Computed values

According to PBEsol+DMFT at 600 K with a fixed double counting, paramagnetic, Mn2Fe2AlB4 (manganese iron aluminum boride) (No. 71) (double counting: fixed, kelvin: 600) has an Eg (DMFT, paramagnetic) of 0.0 eV, a DMFT mass enhancement of 2.6, a Sommerfeld parameter γ per f.u. in dynamical mean-field theory (DMFT) of 91.7 mJ/(mol K²), a local magnetic moment at long times in dynamical mean-field theory of 1.2 μB and a DMFT local moment μ_loc (instantaneous) of 2.21 μB.
According to r²SCAN+rVV10, PdCl3 (R-3c) has a net magnetization of 0.00 Bohr magnetons per atom.
According to r²SCAN with independent particles and HSE06's gap, at 589 nm, vacancy-ordered double perovskite rubidium hexachlorostannate(IV) (No. 225) (gap: HSE06, wavelength: 589, thickness: 500) has a refractive index at 589 nm (for photon energies below the direct gap) of 1.74 and a double refraction at 589 nm (if that is longer than the direct-gap wavelength) of 0.000.
According to an independent-particle absorption spectrum (r²SCAN+rVV10, shifted to HSE06's gap), cesium thallium trichloride (CsTlCl3) (No. 225) (gap: HSE06, wavelength: 1064, thickness: 500) has a calculated energy of the absorption threshold above the fundamental gap of 0.66 eV, a n at 1064 nm of 2.17 and a birefringence at a wavelength of 1064 nm of 0.000.
At the PBE level, FeCo4Al3 intermetallic (No. 229) shows a V/N of 11.6 Å³ per atom.
According to r²SCAN+U, manganese pyroantimonate (Mn2Sb2O7) (No. 152) (remark: the magnetic order is undecided) has a net magnetization of 0.00 Bohr magnetons per atom.
According to r²SCAN+rVV10, CrTeBr (No. 156) has a formation enthalpy of -0.74 eV per atom.
According to r2SCAN, SrFe(CN)4 (No. 12) has a V/N of 17.7 Å³ per atom.
According to PBE, La4O4SeS (No. 12) has a V/N of 20.4 Å³ per atom.
According to r²SCAN+rVV10, Zn5Te4S (No. 119) has a formation enthalpy of -0.59 eV per atom.
According to r2SCAN, Ni2ZnGa (P4/mmm) has a calculated density of 8.92 g cm⁻³, an energy relative to competing phases of 13 meV atom⁻¹, a cohesive energy of 3.72 eV per atom and a DOS(EF) of 0.50 per eV per atom.
At the HSE06 level, rhombohedral lead niobate (No. 160) shows a net magnetization of 0.00 Bohr magnetons per atom.
According to r2SCAN, MgTa2S6 (C2/m) has a calculated density of 5.85 g cm⁻³, an energy relative to competing phases of 61 meV atom⁻¹ and a cohesive energy of 5.06 eV per atom.
According to r²SCAN+rVV10, K3Be2ZnAs3 (potassium beryllium zinc arsenide) (No. 189) has a V/N of 23.5 Å³ per atom.
At the r²SCAN+U level, NiF3 (P312) shows a maximum on-site magnetic moment of 1.71 μB, a magnetisation μ0M of 0.00 T and an energy gain of the FM state over the most stable alternative spin configuration of -4.5 meV per magnetic atom.
According to r²SCAN+rVV10, AgBrF5 (No. 83) has a net magnetization of 0.00 Bohr magnetons per atom.